Calculated properties

optB88-vdW run on In4SiGeO2 in C2 (remark: doubtful: it includes the strain energy of another functional's geometry) finished: E_mix (ref. In2GeO and In2SiO, both I-42d) = 0.898 meV atom⁻¹